First-principles data

Formula & Space group & Case & Method & Remark & Result \\
\hline
SrCa₂YTe₄ & P2/m & - & DFT (PBEsol) & - & lowest optical phonon at the zone centre (negative if imaginary) 53.68 cm⁻¹ \\
HfTiS₂Se₂ & P3̄m1 & - & rev-vdW-DF2 & - & lowest optical phonon at the zone centre (negative if imaginary) 33.13 cm⁻¹ \\
Mo₄Re & I4/m & - & PET-OMat-S (machine-learned potential) & - & lowest optical phonon at the zone centre (negative if imaginary) 103.3 cm⁻¹ \\
Cd₂LuSbO₆ & C2/m & - & MACE-MPA-0 (machine-learned potential) & - & lowest optical phonon at the zone centre (negative if imaginary) 53.13 cm⁻¹ \\
Cs₅AgAs₂ & R3̄m & - & PET-OMat-S+D3(BJ) (machine-learned potential) & - & lowest optical phonon at the zone centre (negative if imaginary) 30.59 cm⁻¹ \\
Mg₂La₂Sb₂C & I4/mmm & - & DFT (PBEsol) & - & lowest optical phonon at the zone centre (negative if imaginary) 65.74 cm⁻¹ \\
BaAl₂ZrO₆ & P2₁/c & - & DFT (PBEsol) & - & lowest optical phonon at the zone centre (negative if imaginary) -62.46 cm⁻¹ \\
Mg6GeO8 & Fm-3m & - & DFT (PBEsol) & - & lowest optical phonon at the zone centre (negative if imaginary) 206.6 cm⁻¹ \\
BaAgAl3 & I4mm & - & DFT (PBEsol) & - & lowest optical phonon at the zone centre (negative if imaginary) 92.03 cm⁻¹ \\
ScBN2 & P3m1 & - & PET-MAD-S 1.6 (machine-learned potential) & - & lowest optical phonon at the zone centre (negative if imaginary) -173.4 cm⁻¹ \\
MgCoIrSn & F4̄3m & - & MACE-MPA-0 (machine-learned potential) & - & lowest optical phonon at the zone centre (negative if imaginary) 151.6 cm⁻¹ \\
Pb₂TiSnO₆ & Pmm2 & - & MACE-MPA-0+D3(BJ) (machine-learned potential) & - & lowest optical phonon at the zone centre (negative if imaginary) -48.07 cm⁻¹ \\
Rb3SbTe4 & I-43m & - & BEEF-vdW & - & lowest optical phonon at the zone centre (negative if imaginary) 30.09 cm⁻¹ \\
Cs₃ClBr₂ & P3̄m1 & - & DFT (PBEsol) & - & lowest optical phonon at the zone centre (negative if imaginary) 38.13 cm⁻¹; mean electronic relative permittivity 2.610; long-wavelength refractive index (mean over directions) 1.615; birefringence (extraordinary less ordinary index) 0.000 \\
SrSbS₄ & P1̄ & - & MACE-MPA-0 (machine-learned potential) & doubtful: it relaxed to a cell whose proportions differ from the given one's by over 8% & lowest optical phonon at the zone centre (negative if imaginary) 43.81 cm⁻¹ \\
Ag₉Cu₃Sn₄ & Pm & - & SevenNet-0 (machine-learned potential) & - & lowest optical phonon at the zone centre (negative if imaginary) 27.02 cm⁻¹ \\
Cu2Ge3 & P63/mmc & - & PET-OMAD-S (machine-learned potential) & - & lowest optical phonon at the zone centre (negative if imaginary) 44.52 cm⁻¹ \\
Mg₄Pt₂PdCu & R3̄m & - & PET-OMat-S (machine-learned potential) & - & lowest optical phonon at the zone centre (negative if imaginary) 66.20 cm⁻¹ \\
Sr2Pt6Sn & C2/m & - & PET-OMat-S (machine-learned potential) & - & lowest optical phonon at the zone centre (negative if imaginary) 60.46 cm⁻¹ \\
SrIrGaO₆ & P312 & - & PET-OMat-S (machine-learned potential) & - & lowest optical phonon at the zone centre (negative if imaginary) 109.1 cm⁻¹ \\
Cr₂CoGe & P4/mmm & - & optPBE-vdW & - & lowest optical phonon at the zone centre (negative if imaginary) 111.3 cm⁻¹ \\
Pb4MgS2Se3 & R-3m & - & PET-OMat-S (machine-learned potential) & - & lowest optical phonon at the zone centre (negative if imaginary) 30.20 cm⁻¹ \\
Co₄Ag₃ & I4/mmm & - & PET-OMat-S (machine-learned potential) & - & lowest optical phonon at the zone centre (negative if imaginary) 59.07 cm⁻¹ \\
Ta₃FePt & Cmme & - & EAM (force field) & - & lowest optical phonon at the zone centre (negative if imaginary) 23.35 cm⁻¹ \\
Ti₂Ru₂Co₂ZnAl & P4̄m2 & - & SevenNet-0 (machine-learned potential) & - & lowest optical phonon at the zone centre (negative if imaginary) 96.11 cm⁻¹ \\
antiperovskite Ba₃SnO & Pm3̄m & -1.5% uniaxial strain along [001] & DFT (r2SCAN) & - & lowest optical phonon at the zone centre (negative if imaginary) 42.05 cm⁻¹ \\
NiRu₄Al₅ & P3m1 & - & PET-OMat-S (machine-learned potential) & - & lowest optical phonon at the zone centre (negative if imaginary) 39.06 cm⁻¹ \\
VFe₅Cu₂ & I4/mmm & - & SevenNet-0 (machine-learned potential) & - & lowest optical phonon at the zone centre (negative if imaginary) 96.00 cm⁻¹ \\
ScWO₄ & Cmmm & - & hybrid DFT (HSE06) & - & lowest optical phonon at the zone centre (negative if imaginary) 118.6 cm⁻¹ \\
AgCuIn & I4/mmm & - & PET-MAD-S 1.6 (machine-learned potential) & - & lowest optical phonon at the zone centre (negative if imaginary) 52.98 cm⁻¹ \\
magnesium metasilicate & P2₁/c & +2% biaxial strain in the (100) plane & DFT (PBEsol) & - & lowest optical phonon at the zone centre (negative if imaginary) 70.25 cm⁻¹ \\
Cd₃SeTe₂ & I4/mmm & - & DFT (PBEsol) & - & lowest optical phonon at the zone centre (negative if imaginary) 23.31 cm⁻¹ \\